Formula  Space group  Method  Real part of the dielectric constant at a wavelength of 633 nm  Imaginary part of the relative permittivity at 633 nm
Y₈SiP₃Se₄  R3̄m  r2SCAN  4.7  5.5
Zn₃SnSb₃  R3̄  r2SCAN+rVV10  8.7  32
Li₂CuAs  P6₃/mmc  r2SCAN  12  4.9
Sc6SnAs2Te3  C2/m  r2SCAN  5.2  11
Hf₃Ru  Immm  r2SCAN  2.7  23
Pd₈GaAs₂  Immm  r2SCAN  -3.5  24
PbSn₂As₂  R3̄m  r2SCAN+rVV10  -16  59
VCo2Zn  Fm-3m  r2SCAN  15  32
LaY2Si6  P6/mmm  r2SCAN  -16  19
LaMnPt₂  R3̄m  r2SCAN  0.35  18
Ba₃Pt₇Al₂  R3̄m  r2SCAN  -2.7  19
MgPdCu  Cm  r2SCAN  -9.1  13
TiRhIr  P63/mmc  r2SCAN  21  39
Ca₃Au₄Zn₂Sn₂  P3̄m1  r2SCAN  -9.5  14
SrIn₂Bi  P4/mmm  r2SCAN+rVV10  -15  15
ordered Hf₀.₅Zr₁.₅Ir  Pmc2₁  r2SCAN  4.2  20